When GaAs:Ge (F-43m, N_Ge = 6.9×10²⁰ cm⁻³, 3.12% of Ga sites) (neutral dopants arranged periodically, fixed undoped r2SCAN cell, without spin-orbit interaction) is calculated with r²SCAN (remark: the same calculation in HSE06 missed its lab check), the Burstein–Moss shift ΔEBM (undoped host, rigid bands, same electron concentration) is 0.798 eV, the optical mass m_opt of the unperturbed host bands filled to the same electron concentration is 0.198 m₀ and the unscreened plasma energy Ep for an equal density of conduction electrons in the frozen band structure of the undoped crystal is 2.19 eV. When Si-doped GaAs (F-43m, 6.25% of Ga sites substituted, 1.4×10²¹ cm⁻³) (neutral dopants arranged periodically, fixed undoped r2SCAN cell, without spin-orbit interaction) is calculated with r²SCAN (remark: the same calculation in HSE06 missed its lab check; the sampled k-points may miss some valleys), the blue shift of the absorption edge of the undoped host at the same electron concentration in jellium is 0.943 eV, the optical effective mass of the undoped host with the same number of electrons added in a jellium background is 0.233 m₀ and the unscreened plasma energy ħω_p of the undoped host at the same electron density in jellium is 2.85 eV. When GaN (P63mc) with O on 2.08% of the N sites (9.2×10²⁰ cm⁻³) (periodic array of neutral dopants, at the undoped r2SCAN lattice, no spin-orbit coupling) is calculated with TASK on r2SCAN geometries (remark: the same calculation in HSE06 missed its lab check), the Burstein–Moss shift ΔEBM (undoped host, rigid bands, same electron concentration) is 1.313 eV, the optical mass m_opt of the unperturbed host bands filled to the same electron concentration is 0.406 m₀ and the unscreened plasma energy Ep for an equal density of conduction electrons in the frozen band structure of the undoped crystal is 1.76 eV. When InAs:Zn (F-43m, N_Zn = 2.8×10²⁰ cm⁻³, 1.56% of In sites) (ordered doping with neutral centers, lattice parameters constrained to undoped r2SCAN+rVV10 values, excluding spin-orbit coupling) is calculated with r²SCAN (remark: the same calculation in HSE06 missed its lab check), the Burstein–Moss shift of the undoped host at the same hole concentration in the rigid-band approximation is 0.247 eV, the Drude effective mass for an equal density of holes in the rigid bands of the undoped host is 0.468 m₀ and the unscreened plasma frequency ħω_p (rigid-band model of the undoped host, same hole density) is 0.904 eV.